[HSE06 on r2SCAN geometries] indium zinc oxide (amorphous, 5 In per 1 Zn), O atom (bonded to 3 In; 3.52 Å from the defect) at interstitial H (charge -1; as H on metal; nearest metals In at 1.9 Å, In at 2.0 Å, In at 2.7 Å, In at 2.9 Å and In at 3.4 Å) (remark: such values missed their lab check; a learned potential made the glass; usually not the lowest form at this charge; includes a lasting rearrangement of the glass): C_Q(¹⁷O) = 3.45 MHz
[r2SCAN meta-GGA] InGaZnO₄ in the amorphous state, O atom (bonded to 2 In, 1 Ga and 1 Zn; 3.25 Å from the defect) at an O vacancy holding one H (charge +1; as H on metal; the missing O was bonded to 1 Ga and 3 Zn; nearest metals Zn at 1.8 Å, Zn at 1.9 Å, Zn at 2.6 Å, Ga at 3.0 Å and In at 3.4 Å) (remark: such values missed their lab check; a learned potential made the glass): C_Q(¹⁷O) = 2.26 MHz, electric-field-gradient (EFG) asymmetry η = 0.67
[B2GP-PLYP-D3(BJ)//ωB97X-D3(BJ)] the gas-phase dissociative ionization e⁻ + TiCl3(NEtMe) → TiCl3⁺ + NEtMe + 2 e⁻ (remark: not checked against measurements): thermochemical onset at 0 K = 12.17 eV
[optB88-vdW//rev-vdW-DF2] Cl/Ni(111) adlayer system with atomic Cl, lateral cell area: 0.85 nm² (remark: not checked against measurements): average formation energy per adsorbate at a coverage of 1.2 nm⁻², relative to gas-phase Cl₂ = -2.23 eV, average formation energy per adsorbate at a coverage of 3.5 nm⁻², relative to gas-phase Cl₂ = -2.23 eV, average formation energy per adsorbate at a coverage of 4.7 nm⁻², relative to gas-phase Cl₂ = -2.22 eV, average formation energy per adsorbate at a coverage of 5.9 nm⁻², relative to gas-phase Cl₂ = -2.16 eV, average formation energy per adsorbate at a coverage of 7.1 nm⁻², relative to gas-phase Cl₂ = -2.08 eV, average formation energy per adsorbate at a coverage of 8.3 nm⁻², relative to gas-phase Cl₂ = -2.01 eV
[ωB97M-V with measured sublimation enthalpies] overall ALD reaction MoCl₄(g) + 4 SiH(CH₃)₃(g) → Mo(s) + 4 SiCl(CH₃)₃(g) + 2 H₂(g) (remark: this method missed its lab check): change in enthalpy on reaction, ΔH, at 298 K = -4.82 eV
[r2SCAN+rVV10 on rescaled r2SCAN geometries] Rh (Fm-3m), interstitial P, under 1 bar of P2, if no compound forms (remark: not checked against measurements): log10 of the phosphorus solubility (atoms per host atom) at 100 °C = -2.0, log10 of the phosphorus solubility (atoms per host atom) at 400 °C = -3.4, log10 of the phosphorus solubility (atoms per host atom) at 800 °C = -4.0
[r2SCAN meta-GGA] cation-substituted wurtzite AlN with 12.5 Mg and 12.5 Hf atoms per 100 cation sites and the dopants filling neighboring c-plane layers one at a time, Al₃₆Mg₆Hf₆N₄₈ supercell, cell shape and volume relaxed to zero stress (remark: the same calculation in r2SCAN+rVV10 missed its lab check): in-plane optical dielectric constant (perpendicular to c) = 4.69, high-frequency relative permittivity ε∞ along c = 4.75
[HSE06 hybrid DFT] N vacancy in the near-interface region of Si₃N₄ on polar-face Al₀.₂₅Ga₀.₇₅N, interface 2 between Al₀.₂₅Ga₀.₇₅N (N face, (0001̄)) and amorphous Si₃N₄, 2.3 Å into the Si₃N₄, 3 Si nearest neighbours (remark: one site in one model; shallow levels aren't counted; includes a wider rearrangement of the stack; the defect moves or rebonds away from this site): equilibrium charge state with EF = E_VBM of Al₀.₂₅Ga₀.₇₅N = 3 e, q(EF = E_CBM), Al₀.₂₅Ga₀.₇₅N = -1 e